NiHfO$_{3}$ (space group R$\bar{3}$), nonmagnetic calculation by PBE → atomic volume 11 Å³/atom
Bi$_{2}$RuFeO$_{6}$ (space group P4/mmm) by r2SCAN → density of states within about 0.2 eV of the Fermi energy 0.239 states/eV per atom, electron spin polarization in an energy window around E$_{F}$ -58.69 %, largest on-site spin moment 3.983 Bohr magnetons
InGaSe$_{2}$, sheet by PBE+D3(BJ) (remark: doubtful) → E$_{vac}$ − E$_{VBM}$ 6.0 eV
wurtzite CdTe (space group P63mc), -1.5% uniaxial strain along [0001] by PBEsol → ΔE vs. the undeformed cell 1.329 meV/atom, uniaxial stress (tension positive) -0.827 GPa
Pd$_{4}$Ni$_{2}$Si$_{3}$ (space group Amm2) by r2SCAN+rVV10 → atomic volume 13 Å³/atom
Hf$_{2}$ZrVO$_{8}$ (space group Pmm2), at the lattice parameters of Hf$_{2}$ZrNbO$_{8}$ by PBE+U → computed bandgap 0.4 eV
Li3FeN2 (space group Ibam) by MACE-MPA-0 (machine-learned potential) → heat of formation -0.4 eV/atom
TiSi (space group Fm$\bar{3}$m) by PET-MAD-S 1.6 (machine-learned potential) → atomic volume 16 Å³/atom